Computed values

At the DFT-LDA level, trigonal InSnBi (space group P3m1, #156) (remark: doubtful: it includes the strain energy of another functional's geometry) shows an energy of formation of 0.1 eV/atom.
According to HSE06 hybrid DFT, rhombohedral BaSbO₃ (space group R3̄, #148) has an energy of formation of -2.1 eV/atom.
According to DFT (PBEsol), the (0 0 1) facet of orthorhombic Ta₂WGe₆ (space group C222, #21) (13.4 Å film) has a work function of 4.3 eV.
According to GAM, the (1 1 0) facet of monoclinic Ta₂Se₃ (space group P2₁/m, #11) (5.9 Å film) has an electron affinity of 4.1 eV.